Computed values

Cu₃TeS₃Cl in R3m, V_Cu (q = 0) defect, 32-atom cell, μi = μi(pure element) / PBE+D3 (remark: doubtful: it includes the strain energy of another functional's geometry) / formation energy: 0.5 eV
In₃AlS₆ in R3, Hg_In defect (site 1 of 3), 1 of 9 replaced / PBE+D3 (remark: doubtful: the moment doesn't fit the electron count, so bands are partly filled on this k-mesh) / net spin moment of the cell: 0.750 μB / largest spin moment on one atom: 0.118 μB
Al₅N₂P₂As (112̄0) surface in R3m, slab thickness = 3.6 Å / DFT (r2SCAN) / theoretical smallest direct gap: 2.201 eV
monoclinic chromium trichloride, 2D sheet, 1L / vdW-DF / hole mass (harmonic mean over directions): 2.914 m_e / largest spin moment on one atom: 3.015 μB